Simulation summary

Formula, System, Functional, Remark, Result
a-SiO2 (4.1 OH/nm²), "reaction O-H* + RuO4 → O-RuO3(OH)* at a full inhibitor layer of trimethoxy(phenyl)silane (bound by SiPh(OMe)3 + H* → SiC8H11O2* + CH4O; 2.1 per nm²), less one molecule per cell,, 1.45 nm² cell, gas at 10 Pa", transition-state theory on r2SCAN+rVV10, "not checked against measurements; a lower path may exist; one patch of a glass that a learned potential made; the product can fall back, so it assumes a further step that takes 1 s; the reference layer relaxed to a lower form; the slab has a lower form; with estimated vibrations", "lg(r_net / s⁻¹) per site, competing pathways excluded, T = 150 °C -23.3; lg(r_net / s⁻¹) per site, competing pathways excluded, T = 250 °C -21.2; lg(r_net / s⁻¹) per site, competing pathways excluded, T = 350 °C -19.7"
polar o-phase (Pca21) HfO2 (111) film with 3 layers of metal ions and vacuum on both sides, "polar axis c, with 1 × (F⁻ added on the positive face and O replaced by F on the negative face) per 45 Å² cell", r2SCAN+rVV10, not checked against measurements; the k-mesh can miss a band edge, "EA (bulk band edge, positive polar face) 2.94 eV; electron affinity from the bulk CBM at the negative polar surface 2.39 eV"
gas-phase dissociative electron attachment e⁻ + GaMe3(CO) → GaMe2(CO)⁻ + CH3, -, PBE0-D3(BJ)//ωB97X-D3(BJ), not checked against measurements, thermodynamic energy threshold E_thr at 0 K 1.94 eV
fcc Ag, "diffusion of the Cu_Ag-Vac_Ag complex, path: the lowest for long-range travel", RPBE, a rival form or path lies close; the same calculation in PBEsol missed its lab check, "migration volume (positive if pressure raises the barrier) 4.0 Å3; strain derivative of the migration barrier for biaxial strain in the (111) plane (tensile positive), minimum over orientations -29 meV/%; biaxial strain sensitivity of the activation energy for migration, (111) plane, tension positive, signed maximum over orientations -13 meV/%; smallest signed change in migration barrier per unit tensile strain over all orientations, uniaxial stress along [100] -35 meV/%; maximum strain derivative of the migration barrier over orientations, uniaxial stress along [100] (tensile strain positive) 13 meV/%"